Computed values

compound  system  theory  mean distance from Si to 3 O neighbours (for the defect's Si) [Å]  bond length N-O (at the defect) [Å]  net spin moment [μB]
hexagonal lanthanum oxide  N–Si complex (N_O–Si_La), charge +2, at a 4-fold site of O, C1 symmetry  DFT (r2SCAN)  1.664  1.530  0